compound, space group, case, method, remark, γ_surf [J/m²]
La₂Sb (0 0 1), "Pnma, #62", d_slab = 10.5 Å, r²SCAN, -, 0.84
KLiCu₂Cl₄ (0 1 0), "I222, #23", d_slab = 11.0 Å, SevenNet-l3i5+D3(BJ) (machine-learned potential), -, 0.24
Cs₂TeCl₄I₂ (1 0 1), "I4/mmm, #139", d_slab = 18.8 Å, r2SCAN+D3(BJ)-ATM, -, 0.12
Cd₂HgTe₃ (0 1 0), "Cc, #9", d_slab = 20.7 Å, PBEsol, -, 0.22
MgSc₂Ir (1 1 0), "Fm3̄m, #225", d_slab = 7.0 Å, MACE-MPA-0 (machine-learned potential), -, 1.05
Ti₂Rh₄Ni₂B (1 0 1), "I4/mmm, #139", d_slab = 4.4 Å, PBEsol, -, 2.44
CsClF₂ (0 1 0), "Pnnm, #58", d_slab = 7.6 Å, PBEsol, -, 0.08
Ga₃NPAs (1 0 0), "Imm2, #44", d_slab = 3.7 Å, PBEsol, -, 0.56
Sc₄HfN₅ (0 1 0), "Immm, #71", d_slab = 6.7 Å, PBEsol, -, 1.52
Sr5N2S2, C2/m, "(110) surface, 13.4 Å film", optB88-vdW, doubtful: it includes the strain energy of another functional's geometry, 0.81
ordered CdS₀.₈Se₀.₂ (1 0 0), "I4̄, #82", d_slab = 13.9 Å, r2SCAN+rVV10, -, 0.92
Ag4Al5, P-1, "(001) surface, 13.5 Å film", EAM (force field), -, 0.89
Ta₄Co₅ (1 0 0), "I4/mmm, #139", d_slab = 16.0 Å, PBEsol, -, 3.35
CsLiSeO4, F-43m, "(110) surface, 5.8 Å film", HSE06, -, 0.18
YNi2In, P63/mmc, "(10-10) surface, 7.5 Å film", r2SCAN+rVV10, -, 1.87
Ba₂PdPH (0 1 0), "P2₁/m, #11", d_slab = 8.8 Å, PBEsol, -, 0.61